Calculated properties

gaseous Co(CO)2(NO)(thf), name: dicarbonyl(nitrosyl)(tetrahydrofuran)cobalt
functional: ωB97X-D3(BJ)
smallest C–Co–O bond angle: 99 °
widest angle at cobalt between Co–C and Co–O bonds: 101 °
∠N–Co–O: 111 °